The band of the antisymmetric B-Cl stretch of Cl bonded to B (mixed with the skeletal bend at B bonded to two Cl and O; one mode per cell) at the reacting site after the step O-SiMe3* + BCl3 → O-BCl2* + SiMe3Cl (earlier: SiMe3(NMe2) binds at O-H and loses NMe2 as HNMe2) on α-cristobalite SiO₂(101) surface with 4.9 single silanol groups per nm² (lateral cell size 1.6 nm²) was studied in DFT-PBEsol (remark: not checked against measurements; the product may have lower forms; rough, from few k-points), where its per-cell infrared absorption intensity summed over x and y in the surface plane equals 160 km/mol.